DFT results

* strontium gallium nitride (Sr3Ga3N5) (P-1): r2SCAN+rVV10 closest approach in energy of the next band to the lowest conduction band in the vicinity of the CBM 1.57 eV, smallest principal value of the conduction-band effective mass tensor 0.21 m_e, largest principal value of the conduction-band effective mass tensor 0.27 m_e, splitting between the spin-up and spin-down conduction band minima 0.00 eV, energy separation to the next conduction band at the CBM 1.78 eV, smallest energy separation to the next band among states near the valence band maximum 0.14 eV